First-principles data

* ILuS (Pmmn): r²SCAN+rVV10 K$_0$ 24 GPa
* La$_2$S$_5$ScZn (Cmc2$_1$): r²SCAN K$_0$ 78 GPa
* Mg2Ag3Ga (P2/m): r²SCAN K$_0$ 74 GPa
* Ga$_3$PtRu$_2$Sc$_3$ (P-62m): r²SCAN K$_0$ 136 GPa
* In3Ga5O12 (Ia-3d): r²SCAN K$_0$ 169 GPa
* YPt2In7 (I4/mmm): r²SCAN K$_0$ 80 GPa
* AlHSiSr (P3m1): r²SCAN K$_0$ 56 GPa
* MnIn2O4 (Fd-3m): r²SCAN+U K$_0$ 149 GPa
* Sc2ZnAl3 (Fmmm): r²SCAN K$_0$ 89 GPa
* GaOSc$_3$ (Pm-3m): r²SCAN K$_0$ 113 GPa
* In$_4$IrPtSc$_2$ (Amm2): r²SCAN K$_0$ 100 GPa
* Y3InC (Pm-3m): r²SCAN K$_0$ 83 GPa